Computed values

Formula & Space group & Theory & Volume [Å³/atom] \\
\hline
antifluorite K2Po & - & r2SCAN+rVV10 & 47.6 \\
Mn2CaP2 & P-3m1 & DFT (r2SCAN) & 19.5 \\
AcK3Br6 & P-6m2 & r2SCAN0 & 37.8 \\
NbMnRa2O6 & I4/mmm & r2SCAN+U+rVV10 & 13.9 \\
K3AsS4 & I-43m & DFT (r2SCAN) & 28.1 \\
ilmenite-type MnNiO3 & - & DFT (r2SCAN) & 9.3 \\
HgLa5N2 & Cmmm & DFT (r2SCAN) & 26.1 \\
IrBaP & P213 & DFT (r2SCAN) & 22.9 \\
Zr2Mg3N4 & R-3m & DFT (r2SCAN) & 14.1 \\
CrCoNiGa & F-43m & DFT (PBE) & 12.1 \\
GaCsH4 & Pnma & DFT (PBEsol) & 18.3 \\
Al2Ba3Ge3 & P-62m & DFT (r2SCAN) & 31.2 \\
ReDyB2 & Pnma & DFT (PBE) & 12.7 \\
CuTeSeCl & P21/c & r2SCAN+D4 & 25.6 \\
TcFeSr2O6 & C2/m & DFT (r2SCAN) & 12.1 \\
SrAs2O6 & P63/mcm & DFT (r2SCAN) & 12.4 \\